Crystal	System	Method	Remark	Molecular adsorption energy (negative if bound) [eV]
β-Si₃N₄(0001) with 6.0 OH/nm² and 6.0 NH/nm²	bis(ethylcyclopentadienyl)ruthenium adsorbed on a full inhibitor layer of bis(dimethylamino)dimethylsilane (bound by SiMe2(NMe2)2 + H* → SiC4H12N* + C2H7N; 2.0 per nm²), less one molecule per cell,, simulation cell cross-section 1.50 nm²	optB88-vdW//r2SCAN+rVV10	not checked against measurements; the slab has a lower form	-1.42
hydroxylated monoclinic ZrO2(-111), with 4.5 bridging OH per nm², carrying the product of MoCl5 → MoCl4* + Cl*	H2 adsorbed, simulation cell cross-section 1.33 nm²	r2SCAN+rVV10	not checked against measurements; the precursor's own reaction is doubtful; the reference surface relaxed to a lower form	-0.12
a-SiO₂ (4.1 OH/nm²)	tricarbonyl(2,3-dimethylbutadiene)ruthenium adsorbed on a full inhibitor layer of bis(dimethylamino)dimethylsilane (bound by SiMe2(NMe2)2 + H* → SiC4H12N* + C2H7N; 2.1 per nm²), less one molecule per cell,, simulation cell cross-section 1.45 nm²	optB88-vdW//r2SCAN+rVV10	not checked against measurements; one patch of a glass that a learned potential made; the reference layer relaxed to a lower form; the slab has a lower form	-0.91
clean (110) surface of tungsten	(cyclopentadienyl)tris(dimethylamido)hafnium adsorbed on a full inhibitor layer of isopropanol (bound by iPrOH → C3H7O* + ½ H2; 4.0 per nm²), simulation cell cross-section 1.48 nm²	optB88-vdW//r2SCAN+rVV10	not checked against measurements	-0.95
(110) face of silicon in which every outermost atom carries one hydrogen atom	BCl3 adsorbed, simulation cell cross-section 1.25 nm²	r2SCAN+rVV10	not checked against measurements	-0.28
bare Cu(111)	MoCl5 adsorbed on a full inhibitor layer of butanethiol (bound by BuSH → C4H9S* + ½ H2; 6.1 per nm²), less one molecule per cell,, 1.48 nm² cell	optB88-vdW//r2SCAN+rVV10	not checked against measurements; it binds more strongly between the inhibitors; the adsorbed precursor is ionized, so this holds only at about one per cell	-1.65
bare Mo(110)	MoCl5 adsorbed on a full inhibitor layer of p-toluidine (bound by toluidine → C7H8N* + ½ H2; 2.0 per nm²), less one molecule per cell,, 1.54 nm² cell	optB88-vdW//r2SCAN+rVV10	not checked against measurements	-5.16
clean (0001) surface of ruthenium	bis(ethylcyclopentadienyl)ruthenium adsorbed on a full inhibitor layer of C6H6 (bound by C6H6 → C6H6*; 2.5 per nm²), less one molecule per cell,, simulation cell cross-section 1.57 nm²	optB88-vdW//r2SCAN+rVV10	not checked against measurements	-1.02
a-Al₂O₃ (7.2 OH/nm²)	BCl3 adsorbed, simulation cell cross-section 1.11 nm²	r2SCAN+rVV10	not checked against measurements; includes a surface proton's move; one patch of a glass that a learned potential made; the slab has a lower form	-1.87
pristine (100) surface of TiN	tetrakis(dimethylamido)hafnium adsorbed on a full inhibitor layer of aniline (bound by aniline → C6H6N* + ½ H2; 4.5 per nm²), less one molecule per cell,, simulation cell cross-section 1.78 nm²	optB88-vdW//r2SCAN+rVV10	not checked against measurements	-0.90
amorphous HfO2 with 6.7 OH per nm²	p-toluidine adsorbed, 1.19 nm² cell	rev-vdW-DF2//r2SCAN+rVV10	not checked against measurements; one patch of a glass that a learned potential made	-1.30
a-TiO₂ (4.1 OH/nm²)	tricarbonyl(trimethylenemethane)ruthenium adsorbed on a full inhibitor layer of (dimethylamino)trimethylsilane (bound by SiMe3(NMe2) + H* → SiC3H9* + C2H7N; 3.4 per nm²), less one molecule per cell,, simulation cell cross-section 1.46 nm²	r2SCAN+rVV10	not checked against measurements; one patch of a glass that a learned potential made	-0.61